First-principles data

hcp Ho [P63/mmc] was studied in r2SCAN (remark: 4f moments left out; the magnetic order is undecided), where its net spin moment equals 0.59 μB/atom. In experiments on it, the saturation moment per atom is 10.34 μB (magnetization). CeHf3O8 [P1] was studied in r2SCAN, where its net spin moment equals 0.00 μB/atom.